Relaxed structures from a DFT study of interstitial Au at the perfect 60° dislocation in Si (Fd-3m)

They can include metastable forms and reference structures, such as a clean host or a free molecule. Learned potentials proposed many of the starting structures, and made any amorphous part.

The defect in the dipole's cell (AuSi576, charge +1), relaxed in r2SCAN:
577
Lattice="18.2425 -18.9558 -1.0481 21.6862 18.9558 0.6063 0 0 15.3992" pbc="T T T"
Si 23.837 -0.406 -0.208
Si 25.976 0.463 -0.229
Si 17.625 -2.762 -0.063
Si 19.824 -16.201 0.015
Si 22.109 -15.403 0.025
Si 20.049 -6.723 0.05
Si 22.261 -5.927 0.047
Si 15.476 -3.597 0.007
Si 22.104 -3.561 -0.038
Si 24.314 -2.744 -0.021
Si 15.49 -15.43 0.074
Si 15.641 -13.079 0.14
Si 22.274 -13.034 0.073
Si 24.548 -12.272 0.112
Si 17.846 -12.249 0.091
Si 17.891 -9.89 0.108
Si 24.594 -9.877 0.108
Si 20.102 -9.086 0.082
Si 13.5 -6.831 0.147
Si 26.843 -6.653 0.12
Si 15.642 -5.95 0.087
Si 29.102 -3.315 0.142
Si 11.298 -3.178 0.143
Si 13.542 -9.148 0.177
Si 26.851 -9.079 0.166
Si 29.098 -5.767 0.185
Si 11.343 -9.876 0.345
Si 10.89 -0.93 0.331
Si 31.544 -2.633 0.362
Si 9.128 -6.14 0.484
Si 38.806 -0.429 0.528
Si 32.252 -0.326 0.503
Si 34.522 0.4 0.544
Si 6.912 -6.778 0.606
Si 9.143 -3.855 0.589
Si 34.959 2.736 0.74
Si 4.989 -2.746 0.758
Si 30.805 3.851 0.902
Si 33.03 6.774 0.884
Si 5.43 -0.41 0.973
Si 7.706 0.31 1.041
Si 1.152 0.411 0.982
Si 30.814 6.137 1.004
Si 8.399 2.619 1.134
Si 28.597 9.873 1.143
Si 29.064 0.9 1.197
Si 28.649 3.154 1.293
Si 10.842 3.288 1.341
Si 10.841 5.742 1.294
Si 26.439 6.816 1.319
Si 13.088 9.059 1.313
Si 26.4 9.136 1.299
Si 17.675 5.912 1.429
Si 24.295 5.939 1.384
Si 13.094 6.633 1.357
Si 19.886 6.71 1.426
Si 19.836 9.073 1.4
Si 15.344 9.86 1.374
Si 22.047 9.879 1.374
Si 22.095 12.238 1.397
Si 15.392 12.254 1.377
Si 17.667 13.017 1.417
Si 24.301 13.069 1.35
Si 24.456 15.42 1.422
Si 15.62 2.724 1.491
Si 22.305 2.746 1.527
Si 17.828 3.546 1.509
Si 24.452 3.586 1.458
Si 17.837 15.384 1.473
Si 20.122 16.186 1.482
Si 13.973 -0.458 1.672
Si 20.542 -0.416 1.712
Si 27.187 -0.31 1.721
Si 16.111 0.387 1.658
Si 22.722 0.405 1.711
Si 18.754 -3.569 1.877
Si 25.541 -3.505 1.937
Si 14.375 -2.808 1.926
Si 20.939 -2.763 1.864
Si 16.524 -16.237 1.979
Si 18.76 -15.399 1.952
Si 18.93 -13.039 2.006
Si 21.169 -12.239 1.999
Si 21.219 -9.871 2.007
Si 16.797 -9.097 2.038
Si 23.457 -9.083 2.022
Si 16.738 -6.744 2.013
Si 23.418 -6.704 1.983
Si 18.922 -5.929 1.967
Si 25.653 -5.889 2.02
Si 12.363 -3.906 2.047
Si 27.783 -2.622 1.993
Si 14.58 -12.26 2.072
Si 14.613 -9.923 2.098
Si 27.974 -9.925 2.11
Si 30.231 -6.625 2.136
Si 12.436 -6.188 2.124
Si 32.519 -5.883 2.25
Si 10.238 -9.16 2.308
Si 32.643 -3.497 2.293
Si 31.181 0.713 2.314
Si 10.23 -6.86 2.369
Si 34.99 -2.764 2.357
Si 8.125 -2.951 2.549
Si 35.51 -0.435 2.462
Si 37.776 0.381 2.47
Si 5.864 -5.961 2.554
Si 5.938 -3.635 2.651
Si 33.963 3.618 2.678
Si 10.845 -0.897 2.776
Si 31.758 2.944 2.771
Si 34.06 5.948 2.78
Si 2.185 -0.398 2.91
Si 4.475 0.405 2.944
Si 8.567 -0.669 2.961
Si 4.952 2.742 2.998
Si 29.72 6.834 2.977
Si 29.699 9.136 3.038
Si 7.299 3.464 3.062
Si 7.42 5.855 3.093
Si 27.552 6.055 3.223
Si 9.709 6.596 3.196
Si 11.963 9.898 3.22
Si 25.31 9.932 3.221
Si 12.149 2.623 3.32
Si 27.639 3.73 3.321
Si 14.286 5.876 3.303
Si 16.52 6.691 3.342
Si 23.189 6.73 3.309
Si 16.482 9.072 3.31
Si 23.137 9.084 3.29
Si 18.721 9.858 3.326
Si 18.773 12.227 3.341
Si 25.346 12.259 3.258
Si 21.013 13.028 3.334
Si 25.555 2.799 3.394
Si 14.396 3.493 3.381
Si 21.173 3.558 3.435
Si 21.007 5.916 3.356
Si 21.189 15.389 3.398
Si 23.432 16.22 3.377
Si 12.69 0.305 3.501
Si 18.991 2.746 3.453
Si 17.22 -0.425 3.622
Si 19.384 0.4 3.608
Si 26.077 0.489 3.643
Si 23.916 -0.397 3.661
Si 22.105 -3.558 3.81
Si 17.633 -2.768 3.792
Si 24.321 -2.744 3.829
Si 19.82 -16.198 3.867
Si 15.467 -15.431 3.91
Si 22.103 -15.396 3.875
Si 22.271 -13.03 3.922
Si 17.841 -12.252 3.939
Si 20.101 -9.086 3.93
Si 20.048 -6.722 3.896
Si 15.641 -5.957 3.942
Si 22.262 -5.925 3.894
Si 15.487 -3.602 3.851
Si 11.221 -2.998 3.857
Si 15.631 -13.077 3.977
Si 24.545 -12.269 3.959
Si 17.889 -9.891 3.956
Si 24.592 -9.876 3.956
Si 26.848 -9.08 4.014
Si 26.838 -6.655 3.967
Si 29.089 -5.769 4.029
Si 29.08 -3.319 3.978
Si 13.545 -9.181 4.056
Si 13.512 -6.871 4.051
Si 11.339 -9.901 4.2
Si 31.503 -2.645 4.2
Si 32.068 -0.313 4.246
Si 9.137 -6.095 4.321
Si 34.406 0.41 4.347
Si 6.923 -6.754 4.447
Si 9.136 -3.797 4.413
Si 38.791 -0.43 4.389
Si 5.016 -2.748 4.624
Si 34.924 2.735 4.572
Si 33.018 6.747 4.741
Si 1.125 0.418 4.831
Si 30.809 3.792 4.774
Si 5.537 -0.423 4.862
Si 30.804 6.09 4.865
Si 7.881 0.289 4.978
Si 8.434 2.625 4.994
Si 28.601 9.893 4.985
Si 10.848 5.746 5.149
Si 26.428 6.855 5.119
Si 26.397 9.167 5.123
Si 10.857 3.296 5.199
Si 24.296 5.948 5.228
Si 13.098 6.634 5.209
Si 13.089 9.058 5.165
Si 15.344 9.86 5.227
Si 22.049 9.877 5.224
Si 22.099 12.237 5.248
Si 15.392 12.253 5.231
Si 24.309 13.061 5.209
Si 15.611 2.723 5.338
Si 28.714 2.99 5.264
Si 24.445 3.594 5.309
Si 17.673 5.907 5.28
Si 19.886 6.705 5.279
Si 19.837 9.07 5.251
Si 17.665 13.016 5.269
Si 17.831 15.382 5.325
Si 24.474 15.416 5.284
Si 20.113 16.184 5.333
Si 22.299 2.753 5.37
Si 17.826 3.54 5.359
Si 13.844 -0.503 5.495
Si 20.539 -0.418 5.544
Si 16.01 0.376 5.492
Si 22.699 0.409 5.526
Si 27.232 -0.336 5.635
Si 18.757 -3.574 5.73
Si 20.939 -2.764 5.713
Si 16.501 -16.234 5.823
Si 18.747 -15.404 5.801
Si 21.164 -12.243 5.85
Si 23.413 -6.709 5.834
Si 18.929 -5.932 5.817
Si 12.291 -3.737 5.811
Si 25.533 -3.516 5.789
Si 14.378 -2.811 5.763
Si 18.923 -13.043 5.856
Si 14.594 -12.276 5.928
Si 21.215 -9.875 5.857
Si 16.801 -9.097 5.889
Si 23.454 -9.089 5.872
Si 16.745 -6.742 5.863
Si 12.388 -6.062 5.94
Si 25.648 -5.898 5.871
Si 27.78 -2.652 5.851
Si 14.629 -9.95 5.958
Si 27.974 -9.92 5.959
Si 30.227 -6.618 5.983
Si 10.242 -9.143 6.148
Si 32.514 -5.872 6.098
Si 32.631 -3.478 6.138
Si 10.222 -6.84 6.208
Si 34.976 -2.757 6.203
Si 35.421 -0.416 6.287
Si 37.726 0.387 6.311
Si 31.36 0.658 6.259
Si 29.078 0.884 6.302
Si 5.883 -5.957 6.409
Si 8.186 -2.95 6.422
Si 5.983 -3.627 6.515
Si 33.998 3.625 6.542
Si 31.809 2.94 6.644
Si 34.072 5.951 6.635
Si 2.172 -0.397 6.733
Si 4.44 0.416 6.75
Si 4.953 2.747 6.838
Si 29.712 6.854 6.816
Si 8.769 -0.726 6.918
Si 7.3 3.479 6.901
Si 7.419 5.865 6.938
Si 29.703 9.154 6.879
Si 27.508 6.175 7.046
Si 9.708 6.603 7.045
Si 27.577 3.891 7.083
Si 23.143 9.085 7.142
Si 11.962 9.902 7.069
Si 25.327 9.911 7.08
Si 25.363 12.248 7.114
Si 12.152 2.592 7.179
Si 25.557 2.803 7.231
Si 14.392 3.482 7.234
Si 14.283 5.867 7.155
Si 21.014 5.915 7.207
Si 16.517 6.685 7.192
Si 23.198 6.732 7.16
Si 16.48 9.065 7.159
Si 18.718 9.855 7.175
Si 18.771 12.222 7.189
Si 21.01 13.024 7.182
Si 21.183 15.383 7.242
Si 23.42 16.222 7.216
Si 18.995 2.746 7.304
Si 21.179 3.554 7.288
Si 17.217 -0.421 7.441
Si 12.753 0.278 7.424
Si 19.393 0.399 7.443
Si 25.927 0.45 7.444
Si 23.799 -0.41 7.489
Si 17.625 -2.763 7.636
Si 19.823 -16.202 7.712
Si 22.109 -15.403 7.723
Si 20.046 -6.725 7.749
Si 22.258 -5.929 7.746
Si 15.476 -3.598 7.706
Si 22.099 -3.564 7.66
Si 24.307 -2.743 7.675
Si 15.476 -15.434 7.775
Si 15.633 -13.082 7.84
Si 22.273 -13.035 7.772
Si 17.841 -12.252 7.791
Si 24.547 -12.273 7.811
Si 17.889 -9.892 7.808
Si 24.592 -9.879 7.807
Si 20.1 -9.088 7.782
Si 13.499 -6.833 7.846
Si 26.837 -6.656 7.819
Si 15.641 -5.951 7.787
Si 29.081 -3.321 7.836
Si 11.299 -3.178 7.843
Si 13.54 -9.151 7.877
Si 26.848 -9.081 7.865
Si 29.09 -5.771 7.884
Si 11.34 -9.881 8.045
Si 10.892 -0.93 8.031
Si 31.509 -2.653 8.07
Si 9.129 -6.14 8.183
Si 38.798 -0.428 8.216
Si 32.133 -0.334 8.209
Si 6.913 -6.78 8.305
Si 9.144 -3.855 8.289
Si 34.442 0.407 8.263
Si 34.937 2.737 8.44
Si 4.99 -2.746 8.457
Si 30.793 3.84 8.603
Si 33.025 6.769 8.585
Si 5.435 -0.411 8.671
Si 7.71 0.31 8.74
Si 1.148 0.411 8.675
Si 30.809 6.128 8.704
Si 28.967 0.933 8.789
Si 8.4 2.619 8.833
Si 28.598 9.871 8.841
Si 28.622 3.18 9.009
Si 10.842 3.288 9.04
Si 10.841 5.741 8.994
Si 26.436 6.821 9.02
Si 13.087 9.057 9.013
Si 26.399 9.14 9
Si 24.303 13.066 9.048
Si 17.676 5.911 9.128
Si 24.295 5.94 9.085
Si 13.094 6.632 9.057
Si 19.887 6.708 9.125
Si 19.837 9.072 9.098
Si 15.343 9.859 9.074
Si 22.048 9.877 9.073
Si 22.097 12.236 9.095
Si 15.391 12.253 9.075
Si 17.665 13.017 9.115
Si 24.458 15.417 9.12
Si 15.621 2.724 9.19
Si 22.307 2.748 9.229
Si 17.829 3.545 9.207
Si 24.457 3.587 9.156
Si 17.833 15.385 9.167
Si 20.119 16.185 9.178
Si 13.974 -0.458 9.372
Si 20.531 -0.416 9.416
Si 27.123 -0.319 9.387
Si 16.113 0.387 9.358
Si 22.708 0.406 9.414
Si 18.76 -15.4 9.648
Si 18.753 -3.57 9.577
Si 25.533 -3.506 9.635
Si 14.376 -2.808 9.626
Si 20.937 -2.763 9.564
Si 16.524 -16.238 9.673
Si 18.93 -13.039 9.704
Si 21.169 -12.239 9.697
Si 21.218 -9.872 9.706
Si 16.796 -9.098 9.738
Si 23.456 -9.084 9.721
Si 16.737 -6.744 9.712
Si 23.416 -6.705 9.683
Si 18.921 -5.93 9.666
Si 25.65 -5.89 9.719
Si 12.364 -3.906 9.747
Si 27.772 -2.617 9.689
Si 14.578 -12.26 9.773
Si 14.612 -9.923 9.798
Si 27.974 -9.925 9.809
Si 30.23 -6.625 9.834
Si 12.436 -6.188 9.824
Si 32.519 -5.887 9.949
Si 10.238 -9.159 10.008
Si 32.642 -3.501 9.992
Si 10.231 -6.859 10.069
Si 34.99 -2.765 10.053
Si 35.509 -0.435 10.143
Si 31.139 0.736 10.121
Si 8.125 -2.951 10.248
Si 37.776 0.38 10.156
Si 5.865 -5.962 10.253
Si 5.938 -3.635 10.35
Si 33.961 3.619 10.385
Si 10.846 -0.898 10.476
Si 31.747 2.971 10.493
Si 34.056 5.949 10.484
Si 2.189 -0.399 10.601
Si 4.478 0.405 10.639
Si 8.568 -0.669 10.66
Si 4.953 2.741 10.696
Si 29.718 6.835 10.678
Si 29.699 9.138 10.737
Si 7.3 3.463 10.76
Si 7.42 5.854 10.793
Si 27.546 6.072 10.933
Si 9.709 6.596 10.896
Si 11.962 9.897 10.919
Si 25.309 9.935 10.922
Si 12.149 2.623 11.02
Si 27.632 3.75 11.037
Si 14.286 5.875 11.002
Si 16.52 6.69 11.041
Si 23.189 6.73 11.01
Si 16.483 9.07 11.008
Si 23.137 9.084 10.991
Si 18.721 9.857 11.024
Si 18.774 12.226 11.037
Si 25.345 12.261 10.958
Si 21.014 13.027 11.031
Si 25.553 2.8 11.101
Si 14.396 3.493 11.08
Si 21.172 3.559 11.135
Si 21.006 5.917 11.056
Si 21.19 15.387 11.092
Si 23.433 16.219 11.073
Si 12.69 0.305 11.201
Si 18.99 2.747 11.153
Si 17.22 -0.425 11.325
Si 19.383 0.4 11.315
Si 26.055 0.483 11.333
Si 23.891 -0.405 11.37
Si 22.103 -3.559 11.511
Si 17.634 -2.767 11.493
Si 24.319 -2.748 11.533
Au 29.011 0.57 11.455
Si 19.823 -16.198 11.563
Si 15.479 -15.426 11.608
Si 22.105 -15.395 11.572
Si 22.272 -13.03 11.62
Si 17.845 -12.25 11.638
Si 20.102 -9.086 11.63
Si 20.048 -6.721 11.596
Si 15.642 -5.956 11.642
Si 22.261 -5.926 11.595
Si 15.488 -3.601 11.551
Si 11.221 -2.998 11.557
Si 15.636 -13.073 11.677
Si 24.546 -12.268 11.658
Si 17.89 -9.89 11.656
Si 24.593 -9.875 11.655
Si 26.849 -9.078 11.713
Si 26.839 -6.652 11.666
Si 29.092 -5.763 11.726
Si 29.088 -3.305 11.675
Si 13.547 -9.179 11.757
Si 13.513 -6.869 11.751
Si 11.341 -9.897 11.901
Si 31.523 -2.639 11.903
Si 9.137 -6.095 12.021
Si 32.165 -0.32 11.99
Si 6.923 -6.753 12.147
Si 9.136 -3.796 12.113
Si 38.805 -0.432 12.072
Si 34.474 0.409 12.058
Si 5.015 -2.747 12.323
Si 34.941 2.74 12.274
Si 33.021 6.752 12.444
Si 1.133 0.417 12.52
Si 30.815 3.816 12.493
Si 5.535 -0.423 12.561
Si 30.803 6.11 12.573
Si 7.879 0.289 12.677
Si 8.433 2.625 12.694
Si 28.6 9.895 12.685
Si 10.848 5.746 12.848
Si 26.422 6.864 12.827
Si 26.394 9.174 12.826
Si 10.857 3.296 12.898
Si 24.294 5.948 12.93
Si 13.098 6.634 12.908
Si 13.09 9.058 12.864
Si 15.345 9.857 12.925
Si 22.048 9.878 12.924
Si 15.394 12.25 12.928
Si 22.098 12.238 12.948
Si 24.308 13.064 12.909
Si 15.61 2.724 13.038
Si 28.736 2.976 12.975
Si 24.437 3.593 13.01
Si 17.672 5.908 12.98
Si 19.885 6.706 12.979
Si 19.836 9.071 12.95
Si 17.667 13.013 12.966
Si 17.838 15.378 13.018
Si 24.473 15.418 12.983
Si 20.119 16.183 13.027
Si 22.293 2.754 13.073
Si 17.825 3.54 13.058
Si 13.842 -0.503 13.195
Si 16.009 0.376 13.193
Si 22.703 0.411 13.24
Si 20.542 -0.417 13.251
Si 27.27 -0.361 13.336
Si 18.758 -3.573 13.431
Si 20.94 -2.763 13.415
Si 16.513 -16.232 13.52
Si 18.755 -15.402 13.499
Si 21.167 -12.242 13.549
Si 23.414 -6.709 13.534
Si 18.93 -5.931 13.518
Si 12.291 -3.737 13.511
Si 25.536 -3.519 13.492
Si 14.378 -2.811 13.463
Si 18.927 -13.041 13.555
Si 14.601 -12.271 13.627
Si 21.216 -9.874 13.557
Si 16.804 -9.094 13.589
Si 23.455 -9.088 13.572
Si 16.746 -6.74 13.563
Si 12.388 -6.062 13.64
Si 25.649 -5.9 13.572
Si 27.79 -2.671 13.558
Si 14.632 -9.946 13.658
Si 27.975 -9.918 13.658
Si 30.231 -6.614 13.682
Si 10.241 -9.141 13.849
Si 32.52 -5.874 13.795
Si 32.65 -3.482 13.837
Si 10.222 -6.839 13.908
Si 34.997 -2.76 13.9
Si 35.493 -0.428 13.986
Si 37.77 0.385 14.004
Si 31.433 0.665 13.98
Si 5.881 -5.956 14.109
Si 8.185 -2.95 14.122
Si 29.145 0.874 14.101
Si 5.981 -3.626 14.215
Si 34.019 3.632 14.244
Si 31.832 2.956 14.35
Si 34.081 5.958 14.337
Si 2.168 -0.395 14.432
Si 4.438 0.417 14.449
Si 4.952 2.748 14.538
Si 29.709 6.861 14.522
Si 8.766 -0.726 14.619
Si 7.299 3.479 14.601
Si 7.419 5.865 14.638
Si 29.701 9.16 14.58
Si 27.509 6.167 14.743
Si 9.709 6.604 14.744
Si 27.57 3.879 14.796
Si 23.141 9.086 14.842
Si 11.964 9.905 14.767
Si 25.324 9.915 14.783
Si 25.361 12.252 14.815
Si 12.151 2.592 14.878
Si 25.552 2.803 14.931
Si 14.392 3.483 14.934
Si 14.282 5.868 14.855
Si 21.012 5.916 14.907
Si 16.516 6.686 14.892
Si 23.196 6.733 14.861
Si 16.48 9.065 14.859
Si 18.718 9.855 14.875
Si 18.771 12.223 14.888
Si 21.01 13.025 14.882
Si 21.183 15.385 14.942
Si 23.419 16.223 14.916
Si 18.992 2.747 15.004
Si 21.175 3.556 14.989
Si 17.216 -0.421 15.141
Si 12.751 0.278 15.123
Si 19.391 0.4 15.145
